First-principles data

bare C54-TiSi2(001) versus amorphous SiO2 with 4.1 OH per nm², initial uptake of HfCl4 after the inhibitor butylphosphonic acid (100 Pa; a full layer wherever it stays), precursor at 10 Pa / transition-state theory on rev-vdW-DF2//r2SCAN+rVV10 (no better than guessing on published processes) (remark: this method missed its lab check on sticking probabilities; first steps on ideal surfaces, not a film's selectivity; one patch of a glass that a learned potential made; the slab has a lower form; this approach missed its lab check on selectivity; uptake on SiO2 may be too high; uptake on TiSi2(001) may be too low) / log10 of the uptake rate on TiSi2(001) over that on SiO2 (150 °C) -0.2 / log10 of the uptake rate on TiSi2(001) over that on SiO2 (250 °C) -0.8